Simulation summary

vdW-DF2 run on NaO2Cl (space group Cmcm) finished: Voigt–Reuss–Hill shear modulus = 9.07 GPa, Hill-averaged Young's modulus = 23.97 GPa, Voigt-Reuss-Hill Poisson ratio ν_VRH = 0.321, longitudinal acoustic velocity (polycrystalline average) = 3.831 km/s, polycrystalline shear wave velocity = 1.966 km/s
PET-OMat-S (machine-learned potential) run on PdCaP (space group P63/mmc), ε_biax = +1% in the (10-10) plane finished: V/N = 20.6 Å³ per atom
PET-MAD-S 1.6 (machine-learned potential) run on GaMo2C (space group R-3m) finished: K0 = 164 GPa
hybrid DFT (HSE06) run on Ti12CO3N2 (space group Cmm2), P = 7.5 GPa finished: V/N = 11.8 Å³ per atom